{"formula": "wurtzite gallium nitride", "case": "Li-Fe pair (Li(i)–Fe(Ga)), charge 0, spin 2, about Cs symmetry, nucleus: Ga with 4 N at 1.92 to 2.00 Å and 1 Li at 2.36 Å, 3.39 Å from the atom with the most spin, mean of 2 alike", "xc": "HSE06", "remark": "the isotropic part lacks core polarization", "isotropic hyperfine parameter a(⁶⁹Ga) [MHz]": 5.45, "⁶⁹Ga anisotropic hyperfine parameter b (A∥ = a + 2b) [MHz]": 0.55}
{"formula": "monoclinic gallium oxide", "case": "vacancy-Ca pair (Vac(Ga)–Ca(Ga)), charge -1, spin 1/2, on the Ga site with 4 O at a mean 1.84 Å and the Ga site with 6 O at a mean 2.00 Å, about C1 symmetry, nucleus: Ga with 4 O at 1.80 to 1.97 Å, 2.71 Å from the atom with the most spin", "xc": "r2SCAN on HSE06 geometries", "remark": "the isotropic part lacks core polarization; in a test radical the isotropic part was over 25% off the all-electron value", "isotropic hyperfine parameter a(⁶⁹Ga) [MHz]": -55.9, "⁶⁹Ga anisotropic hyperfine parameter b (A∥ = a + 2b) [MHz]": -1.96}